Simulation summary

Formula; Case; Functional; Remark; log₁₀(r(TiN(100))/r(Si3N4)), T = 150 °C; log₁₀(r(TiN(100))/r(Si3N4)), T = 250 °C; log₁₀(r(TiN(100))/r(Si3N4)), T = 350 °C
clean TiN(100) versus NH2/NH-terminated amorphous Si3N4 (4.3 and 4.3 nm⁻², respectively); "initial uptake of RuO4 after the inhibitor HCOOH (100 Pa; a layer with a one-molecule gap in each cell wherever it stays), precursor pressure at the surface 10 Pa"; transition-state theory on optB88-vdW//r2SCAN+rVV10 (no better than guessing on published processes); "r2SCAN+rVV10 missed its lab check on sticking probabilities; first steps on ideal surfaces, not a film's selectivity; one patch of a glass that a learned potential made; the slab has a lower form; this approach missed its lab check on selectivity; uptake on Si3N4 may be too low; uptake on TiN(100) may be too high"; 4.2; 4.1; 4.1